First-principles data

Crystal, Space group, Method, Orbital-resolved DOS at EF for Sr 4d (eV⁻¹ per Sr atom), Orbital-resolved DOS at EF for Eu 5d (eV⁻¹ per Eu atom), Orbital-resolved DOS at EF for Eu 4f (eV⁻¹ per Eu atom), Orbital-resolved DOS at EF for Cu 3d (eV⁻¹ per Cu atom), Orbital-resolved DOS at EF for Sn 5s (eV⁻¹ per Sn atom), Orbital-resolved DOS at EF for Sn 5p (eV⁻¹ per Sn atom)
SrEuCu2Sn4, Amm2, r2SCAN meta-GGA, 0.28, 0.37, 0.59, 0.095, 0.041, 0.29